Computed values

Q: What does r2SCAN+rVV10 give for the band of the torsion of CH3 bonded to N (one mode per cell) at the reacting site after the step SiMe3* → SiMe2* + Me* (earlier: SiMe3(NMe2) dissociates at its bond to NMe2) on clean Al(111) (simulation cell of 1.1 nm²) (remark: the product may have lower forms)?
A: The share of the named motion in the band is 57 %.

Task: estimate the r2SCAN+rVV10 result for the band of the torsion of NH2 bonded to Hf (mixed with the wag of NH2 bonded to Hf; one mode per cell) at the reacting site before the step N-HfCl(NH2)2* + NH3 → N-Hf(NH2)3* + HCl (earlier: HfCl4 binds at N-H and loses Cl as HCl, then NH3 replaces the grafted group's Cl with NH2, releasing HCl (twice)) on β-Si3N4(0001) with 6.0 NH2 and 6.0 NH per nm² (1.5 nm² cell) (remark: less sure, as it couples to atoms that were held).
Answer: share of the named motion in the band 39 %

Q: What does r2SCAN+rVV10 give for the band of the bend of CH bonded to two C, Pt and Ru (mixed with the C-C stretch of CH bonded to two C, Pt and Ru; the 2nd highest in wavenumber of 8 such; 2 modes per cell) at the reacting site after the step Pt(MeCp)Me3 → C9H15Pt* + H* (Pt(MeCp)Me3 dissociates at a C-H bond of the ring's methyl) on bare Ru(0001) (1.0 nm² cell) (remark: the product may have lower forms)?
A: The share of the named motion in the band is 55 %.

Task: estimate the r2SCAN+rVV10 result for the band of the bend of OH bonded to Hf and Si (mixed with the Si-O stretch of OH bonded to Si; bend of OH bonded to Si; 2 modes per cell) at the reacting site before the step Hf-O-H* + Zr(NMe2)4 → Hf-O-Zr(NMe2)3* + HNMe2 (earlier: HfCl4 binds at O-H and loses Cl as HCl, then H2O replaces the grafted group's Cl with OH, releasing HCl (three times)) on Q³ α-cristobalite SiO2(101) surface (4.9 SiOH nm⁻²) (simulation cell of 1.6 nm²).
Answer: share of the named motion in the band 36 %

Q: What does r2SCAN+rVV10 give for the band of the rock of NH2 bonded to N and Rh (mixed with the twist of NH2 bonded to N and Rh; bend of NH bonded to N and two Rh; one mode per cell) at the reacting site after the step N2H4 → NHNH2* + H* (N2H4 dissociates at a bond to H) on bare Rh(111) (1.0 nm² cell) (remark: the product may have lower forms)?
A: The share of the named motion in the band is 53 %.

Task: estimate the r2SCAN+rVV10 result for the band of the bend of CH bonded to two C and two Ta (mixed with the C-C stretch of CH bonded to two C and Ta; the 5th highest in wavenumber of 9 such; 2 modes per cell) at the reacting site after the step RuCp2 → Ru(C5H5)* + C5H5* on clean Ta(110) (simulation cell of 1.2 nm²) (remark: the product may have lower forms).
Answer: share of the named motion in the band 58 %

Q: What does r2SCAN+rVV10 give for the band of the Mg-N stretch of N bonded to two C and Mg (mixed with the skeletal bend at N bonded to two C and Mg; motion of the slab's own bonds; one mode per cell) at the reacting site after the step SiMe3(NMe2) → SiMe3* + NMe2* on bare MgO(100) (1.4 nm² cell) (remark: the product may have lower forms; less sure, as it couples to atoms that were held)?
A: The share of the named motion in the band is 31 %.

Task: estimate the r2SCAN+rVV10 result for the band of the bend of OH bonded to two Al (the 2nd highest in wavenumber of 3 such; 2 modes per cell) at the reacting site before the step O-H* + O-HfCl3* → (O)2HfCl2* + HCl (earlier: HfCl4 binds at O-H and loses Cl as HCl) on (0001)-oriented α-Al2O3 with a hydroxylated surface (15.3 bridging OH sites/nm²) (simulation cell of 1.4 nm²).
Answer: share of the named motion in the band 80 %

Q: What does r2SCAN+rVV10 give for the band of the bend of CH bonded to two C and Hf (mixed with the C-C stretch of CH bonded to two C and Hf; the 4th highest in wavenumber of 6 such; 2 modes per cell) at the reacting site after the step Si-H* + Hf(MeCp)2Me(OMe) → Si-Hf(MeCp)2(OMe)* + CH4 on Si(100)-(2×1), with one H on each dimer atom (1.2 nm² cell) (remark: the product may have lower forms)?
A: The share of the named motion in the band is 45 %.

Q: What does r2SCAN+rVV10 give for the band of the umbrella of CH3 bonded to N (mixed with the antisymmetric deformation of CH3 bonded to N; 7 modes per cell) at the reacting site after the step Hf(NMe2)4 → Hf(NMe2)3* + NMe2* on clean Ir(111) (simulation cell of 1.0 nm²) (remark: the product may have lower forms)?
A: The share of the named motion in the band is 78 %.

Q: What does r2SCAN+rVV10 give for the band of the rock of CH3 bonded to C (mixed with the twist of CH2 bonded to Al and C; the higher in wavenumber of 2 such; one mode per cell) at the reacting site after the step O-H* + AlEt3 → O-AlEt2* + C2H6 on hydroxylated (-111)-oriented monoclinic HfO2 surface with 2.3 × 10¹⁴ terminal and 2.3 × 10¹⁴ bridging OH per cm² (simulation cell of 1.3 nm²) (remark: the product may have lower forms)?
A: The share of the named motion in the band is 39 %.

Q: What does r2SCAN+rVV10 give for the band of the umbrella of CH3 bonded to Ga (mixed with the umbrella of CH3 bonded to two Zn; one mode per cell) at the reacting site after the step AlMe2* → AlMe* + Me* (earlier: AlMe3 monomer dissociates at its bond to Me) on bare amorphous InGaZnO4 (simulation cell of 1.2 nm²) (remark: one small patch, and a learned potential made the glass; the product may have lower forms)?
A: The share of the named motion in the band is 63 %.